{"compound": "amorphous In-Ga-Zn oxide (In:Ga:Zn = 4:1:1)", "system": "O atom (bonded to 4 In at 2.07 to 2.38 Å), defect-free, quenched sample 4", "method": "r2SCAN with semicore states", "remark": "such values missed their lab check; a learned potential made the glass", "electric quadrupole coupling constant C_Q of the O-17 nucleus [MHz]": -2.89}